## ZnMgSiGeO6 (space group R3, rhombohedral)
PBE results
energy of mixing from MgZnGe2O6 and MgZnSi2O6 in the R3 structure: 6.238 meV/atom